When the (112̄0) face of rhombohedral CoIrSi₄ (R3̄m) (3.9 Å thick film) is calculated with DFT-PBE, the work function is 4.8 eV. We ran optB88-vdW on neutral Wᵢ in trigonal Mo₃S₃Se₅W (P3m1) (36-atom supercell, referenced to the pure elements) (remark: doubtful: it includes the strain energy of another functional's geometry) and found that its formation energy is 4.6 eV. When ZrTi2N3 (I4/mmm) is calculated with DFT-PBEsol, the density of states within about 0.4 eV of the Fermi level is 0.395 states/eV per atom. We ran DFT-PBEsol on tetragonal CuLiSb₆Zr₄ (I4̄2m) (remark: doubtful) and found that its energy of mixing from CuZr2Sb3 and LiZr2Sb3 in the P-4m2 structure is 1.670 meV/atom.